Computed values

perovskite SrTiO3 with 7 Zr for Ti in 8 formula units, one quasi-random cell, stress-free, space group P-1, pseudocubic axes a ≤ b ≤ c by PBEsol on r2SCAN+rVV10 geometries (remark: not checked against measurements) => a-axis Born effective charge averaged over the Ti atoms 6.41 e, bb component of the Born effective charge tensor averaged over Ti sites 6.32 e, mean Born effective charge Z*cc of Ti 6.43 e, a-axis Born effective charge averaged over the O atoms -2.85 e, bb component of the Born effective charge tensor averaged over O sites -2.86 e, mean Born effective charge Z*cc of O -2.87 e
amorphous 1:3:6 indium-gallium-zinc oxide, Ga atom (neighbours O at 1.82, 1.84 and 1.85 Å; H at 1.70 Å; nearest metal Zn at 2.95 Å; 1.7 Å from the defect) at an O vacancy holding one H (charge +1; as H on metal; the missing O was bonded to 1 In, 1 Ga and 2 Zn; nearest metals Ga at 1.9 Å, Zn at 2.0 Å, Zn at 2.4 Å, In at 2.8 Å and Zn at 3.6 Å) by r2SCAN (remark: such values missed their lab check; a learned potential made the glass) => gallium-71 quadrupolar coupling C_Q 25.3 MHz, asymmetry ηQ of the quadrupole coupling tensor 0.16
β-Si3N4, pair made of a N vacancy and a Si-on-N antisite defect, q = +2, sites: N (3 Si at 1.73–1.74 Å) and N (3 Si at 1.73 Å) by r2SCAN (remark: leaves out electrons in basins with no nucleus) => atoms-in-molecules (AIM) charge of one nitrogen atom 3.0 Å from the defect's center -2.30 e, atoms-in-molecules (AIM) charge of one silicon atom 3.0 Å from the defect's center 3.06 e, atoms-in-molecules (AIM) charge of one silicon atom 3.3 Å from the defect's center 2.81 e, atoms-in-molecules (AIM) charge of one silicon atom 3.4 Å from the defect's center 3.06 e, mean Bader charge per atom for 3 N atoms lying 3.5 Å from the defect center -2.30 e, atoms-in-molecules (AIM) charge of one nitrogen atom 3.6 Å from the defect's center -2.32 e
dangling bond on a twofold-coordinated N atom (two Si neighbors) close to the SiO2/Si3N4 interface, 2.9 Å into the a-Si3N4 from interface 2 by r2SCAN (remark: one site in one model; shallow levels aren't counted) => stable charge state at the VBM of amorphous Si3N4 0.00 e, thermodynamically stable charge state for EF at the a-Si3N4 CBM -1 e
Si(100)-(2×1), with one Cl on each dimer atom, etch step (*Ge)2(*GeCl)SiCl → the surface without it + SiCl2(g) (SiCl2 leaving, with its neighbour's Cl; Ge in place of three of the site's Si neighbours), 1.18 nm² cell by r2SCAN+rVV10 => silicon-chlorine distance in the transition-state geometry, for the bond that forms 2.07 angstrom, germanium-chlorine distance in the transition-state geometry, for the bond that breaks 4.71 angstrom, Si–Ge separation at the saddle point (shortest of 3 bonds broken in the reaction) 2.89 angstrom, Si–Ge separation at the saddle point (longest of 3 bonds broken in the reaction) 4.59 angstrom, minimum possible magnitude of the TS imaginary frequency 32 cm⁻¹
ferroelectric LiTaO3, Mg substituting for Ta by DD-RSH-CAM (remark: this charge state isn't settled) => d_min(Mg–O), q = +3 1.88 angstrom, off-center distance of the Mg dopant, charge state +3 0.48 angstrom, d_min(Mg–O), q = +1 1.88 angstrom, off-center distance of the Mg dopant, charge state +1 0.54 angstrom, d_min(Mg–O), q = 0 1.90 angstrom, off-center distance of the Mg dopant, charge state 0 0.45 angstrom
H-covered Ge(001)-2×1, reaction H* + H* → H2(g) (recombinative desorption) at the two atoms of one dimer (Ge-H and Ge-H), 2.56 nm² surface cell by HSE06-D3(BJ)//r2SCAN+rVV10 (remark: not checked against measurements) => ΔE to the non-interacting products (reaction energy) 1.40 eV, energy of reaction to the adsorbed products (desorption not included) 1.32 eV, desorption energy of the volatile product 0.08 eV
gas-phase reaction GaMe2(OiPr) → GaHMe2 + Me2CO by PBE0-D3(BJ) => size of the imaginary frequency along the reaction coordinate at the transition state 472 cm⁻¹, transition-state C-H bond length (bond being broken) 1.794 angstrom, transition-state Ga-O bond length (bond being broken) 2.059 angstrom, forming Ga-H bond length in the transition state 1.666 angstrom
adsorbed MoO on the Mo–Si-terminated t-MoSi2(110) surface (t = tetragonal) by rev-vdW-DF2 (remark: this method missed its lab check) => formation energy relative to Mo(s), H2O(g) and H2(g) 0.70 eV
Σ9(5 5 11)/(1 1 13)[1-10] asymmetric tilt grain boundary of fcc iridium by RPBE (remark: not checked against measurements) => interfacial work of separation 3.91 J/m²
interstitial H in amorphous In-W-O with an In/W atomic ratio of 14/1, structure 1, 156 atoms per cell by r2SCAN + transition-state theory (remark: a learned potential made the glass; the activation energy is too high, to judge by measurements) => log₁₀(D / cm² s⁻¹) in charge state +1 at 100 °C -19.5, log₁₀(D / cm² s⁻¹) in charge state +1 at 200 °C -15.7, log₁₀(D / cm² s⁻¹) in charge state +1 at 300 °C -13.3, log₁₀(D / cm² s⁻¹) in charge state +1 at 400 °C -11.5
w-AlN, pair made of an Al vacancy and Zr substituting for Al, ground-state structure at each charge state q by HSE06 (remark: not checked against measurements) => (-1/-2) defect level above the top of the valence band 2.45 eV, pressure dependence of the (-1/-2) level above EV, d(ET − EV)/dP 4 meV/GPa, d(EC − ET)/dp, -1/-2 level 40 meV/GPa
the reaction chd* → cyclo[CH2CHCHCHCHCH]* + H* on Mo(111), chd: 1,3-cyclohexadiene by RPBE//rev-vdW-DF2 => intrinsic activation energy of the surface step, from the adsorbed reactant 0.35 eV, saddle-point energy with respect to the gaseous reactant -0.60 eV
the reaction N2H4* → 2 NH2* on Ru(0001) precovered with 0.6 cymene per nm², 1.59 nm² cell, cymene: p-cymene by rev-vdW-DF2 (remark: this method missed its lab check on clean surfaces' barriers; any barrier to entering the layer is left out) => saddle-point energy with respect to the gaseous reactant -1.15 eV
a-Al2O3/a-In3GaZn2O8 interface with a nearby oxygen vacancy, 5.2 Å into the a-Al2O3 from interface 1 by HISS (remark: one site in one model; one charge is only metastable; the same calculation in HSE06 missed its lab check) => +1/0 trap level above the valence band edge of amorphous In3GaZn2O8 3.82 eV
H-transfer step from adsorbed CH3C(O)CHC(O)CH2O to the Cu(111) surface, CH3C(O)CHC(O)CH2O* → CH3C(O)CHC(O)CHO* + H* by harmonic transition-state theory on rev-vdW-DF2 (remark: this method missed its lab check on barriers) => log10 of the rate constant of the forward reaction in s⁻¹ at 200 °C 5.7, log10 of the rate constant of the forward reaction in s⁻¹ at 300 °C 7.0, log10 of the rate constant of the forward reaction in s⁻¹ at 400 °C 8.0, log10 of the site-normalized backward rate constant in s⁻¹ at unit coverages, 300 °C 9.0